r2SCAN run on Be2Ta3 [P4/mbm, No. 127] finished: E_f = -0.20 eV atom⁻¹
a calculation of effective masses (r²SCAN on HSE06+D3's structure, without spin-orbit coupling) run on CdCu4I4Se [I-4m2, No. 119] finished: average hole effective mass = 0.94 m₀, electron density-of-states effective mass = 0.21 m₀, lightest principal electron mass = 0.19 m₀, electron effective mass in the heaviest direction = 0.33 m₀, energy separation to the next conduction band at the CBM = 1.06 eV, valence-band DOS effective mass = 3.69 m₀
r²SCAN, of the electrons alone, at long wavelengths run on GeO4Ti [P2/c, No. 13] finished: optical refractive index = 2.345, birefringence Δn = 0.122
r2SCAN run on GeHNaPd [P4/nmm, No. 129] finished: net spin moment = 0.00 μ_B/atom
r2SCAN run on O5Ta2 [P-1, No. 2] finished: volumetric mass density = 7.59 g/cm³, energy of cohesion = 7.30 eV atom⁻¹; vs measured: O5Ta2 (phase not stated): cohesive energy 7.16 eV per atom (atomization enthalpy at 298 K, from measured heats, thermochemical cycle); O5Ta2 (rhombic): density 8.2 g/cm³
r²SCAN, quasi-harmonic to first order run on TmRu3B2 [P6/mmm] finished: r²SCAN orientation-averaged coefficient of linear thermal expansion at 300 K = 9.6 ppm/°C, mean αL (r²SCAN, 300–1000 K) = 10.7 ppm/°C, average Grüneisen parameter at 300 K (r2SCAN) = 2.46, thermal pressure coefficient αK_T at 300 K calculated with r²SCAN = 6.83 MPa/K
r²SCAN+rVV10 run on Ge2SeI2 [Cm] finished: volumetric mass density = 5.32 g/cm³, energy of cohesion = 2.98 eV atom⁻¹
r2SCAN run on 9R-BaGeO3 [R-3m, No. 166] finished: net spin moment = 0.00 μ_B/atom
r²SCAN+rVV10 run on TlAgTe [Pnma] finished: net spin moment = 0.00 μ_B/atom
r2SCAN run on CaAl2S4 [I-4] finished: max. k_t² = 10.4 %, piezoelectric charge coefficient d33 along the direction of its maximum = 30.9 pC/N, piezoelectric coefficient e33 along the direction of its maximum = 0.73 C/m², maximum e31,f = 1.45 C/m², g33,max = 257.4 mV m/N, maximum energy harvesting figure of merit e31,f²/ε = 19.4 GPa
r2SCAN run on H7Ti3 [P-3m1, No. 164] finished: E_f = -0.42 eV atom⁻¹
r2SCAN run on O9Y2Zr3 [P1, No. 1] finished: net spin moment = 0.00 μ_B/atom